At the DFT-r2SCAN level, calcium zinc oxide (CaZnO2) (Pna21) shows an E(VB) − E(VB−1) of 0.00 eV.

At the r²SCAN+rVV10 level, C16H12O5Zn (P2/c) shows an E(VB) − E(VB−1) of 0.32 eV.